[transition-state theory on rev-vdW-DF2//r2SCAN+rVV10] α-cristobalite SiO2(101) surface with 4.9 single silanol groups/nm², reaction O-InEt2* + H2O → O-InEt(OH)* + C2H6 (co-reactant's ligand exchange; following O-H* + InEt3 → O-InEt2* + C2H6; the grafted In is bonded to one O and one OH of the surface), periodic cell with a 1.63 nm² cross section (remark: r2SCAN+rVV10 missed its lab check on barriers): log10 of the rate of crossing the barrier in s⁻¹ (from the gas at 1 Torr, per free site, 100 °C) = -2.0, log10 of the rate of crossing the barrier in s⁻¹ (from the gas at 1 Torr, per free site, 200 °C) = -1.2, log10 of the rate of crossing the barrier in s⁻¹ (from the gas at 1 Torr, per free site, 300 °C) = -0.6, log10 of the rate of crossing the barrier in s⁻¹ (from the gas at 1 Torr, per free site, 400 °C) = -0.2, log10 of the rate constant of crossing the barrier in s⁻¹ (from the adsorbed state, 100 °C) = -0.1, log10 of the rate constant of crossing the barrier in s⁻¹ (from the adsorbed state, 200 °C) = 2.5